Calculated properties

When a shorted capacitor of monoclinic (P21/c) Hf0.5Zr0.5O2 (001) between Ni(001) electrodes (8 cation planes thick, ordered alloy, clamped to the polar phase's lattice, twofold axis a along the polar phase's long axis, fcc Ni strained to fit the film, abrupt single-domain model) is calculated with PBEsol with a finer k-mesh on r2SCAN+rVV10 geometries (remark: not checked against measurements), the total energy referenced to the corresponding polar-phase capacitor is -65 meV per formula unit.
We ran DFT-HSE06 on a missing oxygen atom near the interface of o-Hf0.5Zr0.5O2(100) on a-Al2O3 (layer: amorphous Al2O3, distance from interface 2: 1.9 Å, bonded atoms: 3 Al) (remark: one site in one model; a metastable level; not converged with the cell's size; this method missed its lab check; includes rebonding) and found that its vertical +1 → 0 transition level above the valence band maximum of orthorhombic Hf0.5Zr0.5O2 is 4.58 eV, its ionic relaxation energy in charge state 0 after a vertical transition from charge state +1 is 1.58 eV, its vertical 0 → +1 transition level above the valence band maximum of orthorhombic Hf0.5Zr0.5O2 is 1.33 eV, its ionic relaxation energy in charge state +1 after a vertical transition from charge state 0 is 1.68 eV and its ΔQ = (Σ mi ΔR_i²)^½ between charge states +1 and 0 is 5.7 amu^½ Å.
We ran DFT (LDA) on polar orthorhombic Hf0.5Zr0.5O2 (space group 29) with cation-site Sr at 3.12% and compensating O vacancies on 1.56% of the O sublattice ((111) film, +2% biaxial strain, Zr16Hf15SrO63 SQS cell, homogeneous polarization switching via Pbcm with O crossing the cation planes) (remark: the same calculation in r2SCAN+rVV10 missed its lab check; real films switch at far lower fields) and found that its forward-switching intrinsic Ec, from the steepest gradient of the energy–polarization path is 19.9 MV/cm and its intrinsic coercive field from the maximum slope of the switching path, backward is 17.2 MV/cm.
When MoOCl4 on silicon-terminated tetragonal MoSi2(112) with a pre-existing N(CH3)2 coverage of 3.2 per nm² (surface cell area 1.24 nm²) is calculated with RPBE//rev-vdW-DF2 (remark: the same calculation in rev-vdW-DF2 missed its lab check on clean surfaces; the surface itself rearranges; it may split as it lands), the ΔE_ads relative to the clean surface (positive = weaker adsorption) is 1.27 eV.
When the reaction cyclo[C(CH3)(NCH3)N(CH3)Si]* → SiC(CH3)(NCH3)2* on Ni/Si-terminated NiSi(010) (axes b < a < c) is calculated with rev-vdW-DF2 (remark: the barrier may be far too high, as the path may not begin at the reactant's lowest pose), the TS Si···N distance (bond cleavage) is 2.21 Å, the imaginary frequency of the transition state (magnitude, rigid slab) is 127 cm⁻¹, the Q_ads^TS (Bader, net) is -0.97 e and the ZPE correction to the forward barrier is -0.03 eV.
When the W(110)/Al0.67Sc0.33N(0001)/Pt(111) capacitor, listed top to bottom, with wurtzite Al0.67Sc0.33N, short-circuited (8 cation planes thick, ordered alloy with zigzag chains of the rarer cation, fcc Pt and bcc W strained to fit the film, abrupt single-domain model, polarized toward the top interface, at the interface that the polarization points toward) is calculated with r2SCAN+rVV10 (remark: not checked against measurements; an electrode reconstructed), the number of contacts per unit area between film N and electrode W atoms is 1.2 per nm², the d_min(N_film–W_electrode) is 2.62 Å, the average N–W contact length (N in the film, W in the electrode) is 2.62 Å, the number of contacts per unit area between film Al and electrode W atoms is 20.5 per nm², the d_min(Al_film–W_electrode) is 2.75 Å and the average Al–W contact length (Al in the film, W in the electrode) is 3.05 Å.
We ran PBEsol ΔSCF on r2SCAN+rVV10 geometries on a Si atom (in Cl3Si; bonded to 3 Cl, and to O of the surface) of reacted SiCl4 (split into Cl3Si (on O) and Cl (on Zn)) on fluorinated wurtzite ZnO(10-10), with 11.9 F per nm² (coverage 0.75 per nm²) (remark: not checked against measurements; the surface is metastable, as it has a lower form; other products may be lower) and found that its EB(Si 2p3/2) − EB(Si 2p3/2 of Si bonded to 4 Cl in gas-phase SiCl4) is -0.42 eV.
We ran PBEsol ΔSCF on r2SCAN+rVV10 geometries on a Mo atom (in F5Mo; bonded to 5 F, and to O of the surface) of reacted MoF6 (split into F5Mo (on O and Sn) and F (on Sn)) on clean rutile SnO2(110) (adsorbate coverage of 0.78 per nm²) (remark: not checked against measurements; other products may be lower; less sure, as electrons probably drifted into a level that the hole pulls down; less sure for a transition metal in a compound) and found that its EB(Mo 3d5/2) − EB(Mo 3d5/2 of Mo bonded to 6 F in gas-phase MoF6) is -3.12 eV.
When an O atom (bonded to H and O, and to Hf of the surface) of intact adsorbed H2O2 on pristine monoclinic HfO2(001) (adsorbate coverage of 0.95 per nm²) is calculated with r2SCAN ΔSCF on r2SCAN+rVV10 geometries (remark: its lab check passed, but had no case like this; the surface is metastable, as it has a lower form; at best metastable, as a reacted form is lower; a bond of the surface opens; less sure, as electrons probably drifted into a level that the hole pulls down), the EB(O 1s) (adsorbate-free surface E_vac = 0, calibrated to one experimental line) is 541.15 eV, the EB(O 1s) − EB(substrate O 1s) is 5.10 eV and the O 1s final-state shift vs. the substrate line is 1.35 eV.
We ran B3LYP-D4/C-PCM on the third transition state in the aqueous cleavage of the Ge-Si bond of GeH2(OH)-SiH3 (a cluster model of SiGe) by F⁻ with NH4⁺ (3 further explicit waters, etchant at 1 mol/L, its parts already together, associative path; at this point: H transfer) and found that its length of the Ge–Si bond to the leaving group is 4.168 Å and its abs(ν_imag) is 937 cm⁻¹.
When HCHO* → CH2* + O* on ethylbenzene-precovered Mo(110) (1.7 molecules/nm²) (1.75 nm² cell, PhEt: ethylbenzene) is calculated with optB88-vdW//rev-vdW-DF2 (remark: the same calculation in rev-vdW-DF2 missed its lab check on clean surfaces' barriers; the search may have missed a lower arrangement of the layer), the transition-state energy relative to the adsorbed reactant is 0.43 eV and the reverse barrier height, Eb,rev, from products at infinite separation on the surface is 2.05 eV.
We ran r2SCAN+rVV10 on the removal of one surface atom as TaO(g) on O/Ta(110) with 26.1 O atoms nm⁻² adsorbed on the originally clean surface (0.92 nm² surface cell) (remark: not checked against measurements; a rebuilt layer, which a real surface needn't reach; an upper bound) and found that its energy required for removal at the least strongly held site found, any ligands being taken from the surface is 7.80 eV.